Within r2SCAN, Nb₂NiSi₂ (space group C2/m) is found to have a mean atomic volume of 14.2 Å3/atom.
Y₈P₃Se₄S (space group R3̄m) was studied in r2SCAN, where its mean atomic volume equals 23.2 Å3/atom.
Within r2SCAN, Y₄Fe₃IrSi₄ (space group P4̄m2) is found to have a mean atomic volume of 18.3 Å3/atom.
KTl₂CeOF₅ (space group I4mm) was studied in r2SCAN, where its mean atomic volume equals 20.9 Å3/atom.